DFT results

We ran ωB97X-D3(BJ) on the gas-phase ligand exchange MoOCl4 + Al(N(CH3)2)3 → MoO(N(CH3)2)Cl3 + Al(N(CH3)2)2Cl and found that its Mo-Cl distance (reacting bond in the first reactant) is 2.27 Å, its Mo-Cl Mayer bond order (reacting bond in the first reactant) is 1.09, its Hirshfeld charge on the Mo in the first reactant is 0.82 e, its Al-N distance (reacting bond in the second reactant) is 1.78 Å, its Al-N Mayer bond order (reacting bond in the second reactant) is 1.11 and its Hirshfeld charge on the Al in the second reactant is 0.58 e. When the product complex of the gas-phase ligand exchange MoCp2Cl2 + BH3 → MoHCp2Cl + BH2Cl (singlet) is calculated with ωB97X-D3(BJ), the Mo-Cl distance (bond that the reaction breaks) is 4.07 Å, the Mo-Cl Mayer bond order (bond that the reaction breaks) is 0.00, the B-H distance (bond that the reaction breaks) is 2.88 Å, the B-H Mayer bond order (bond that the reaction breaks) is 0.00, the Mo-H distance (bond that the reaction forms) is 1.65 Å and the Mo-H Mayer bond order (bond that the reaction forms) is 0.83.